DFT results

Crystal  Space group  Theory  Remark  Heat of formation [eV/atom]
CrNi5  P4/mmm, no. 123  r2SCAN+rVV10  doubtful: it includes the strain energy of another functional's geometry  0.1
BaCu3Si  R3m, no. 160  HSE06  -  -0.1
HfTa2O4  I41/amd, no. 141  r²SCAN  -  -2.2
Hf3PbC  Cmcm, no. 63  LDA  doubtful: it includes the strain energy of another functional's geometry  -0.6